Q: What does r²SCAN give for a neutral Cd vacancy in RbCdAs (P63/mmc) (Cd-rich)?
A: The defect formation energy is 2.05 eV.

Q: What does r²SCAN give for a neutral N vacancy in Hf4TaN4 (I4/m) (N-rich)?
A: The defect formation energy is 3.77 eV.

Task: estimate the r²SCAN result for a neutral aluminum vacancy in V2W2AlC3 (P63/mmc, hexagonal) (Al-rich).
Answer: defect formation energy 1.38 eV

Q: What does r²SCAN give for a neutral cobalt vacancy in WCoIr2 (Cmcm, orthorhombic) (Co-rich)?
A: The defect formation energy is 2.06 eV.

Q: What does PBE0 give for a neutral oxygen vacancy in α-lithium aluminate (R-3m, rhombohedral) (O-rich)?
A: The defect formation energy is 7.04 eV.

Q: What does r²SCAN give for a neutral aluminum vacancy in Ni7PdAl2 (P4/m, tetragonal) (Al-rich)?
A: The defect formation energy is 3.34 eV.

Q: What does r²SCAN give for a neutral O vacancy in Cu2VO4 (I41/amd) (O-rich)?
A: The defect formation energy is 3.64 eV.

Q: What does r²SCAN+U give for a neutral oxygen vacancy in Li2MnSc2O5 (C2/m, monoclinic) (O-rich)?
A: The defect formation energy is 6.57 eV.

Task: estimate the r²SCAN result for a neutral oxygen vacancy in In3Ti8O17 (C2/m, monoclinic) (O-rich).
Answer: defect formation energy 4.97 eV

Q: What does r²SCAN give for a neutral Pt vacancy in Mg24Pt15Zn10 (R3m) (Pt-rich)?
A: The defect formation energy is 0.27 eV.

Task: estimate the r²SCAN result for a neutral yttrium vacancy in Y8Ir24B5 (Pm-3m, cubic) (Y-rich).
Answer: defect formation energy 4.89 eV

Q: What does r²SCAN give for a neutral carbon vacancy in HfZrC (R3m, rhombohedral) (C-rich)?
A: The defect formation energy is 3.07 eV.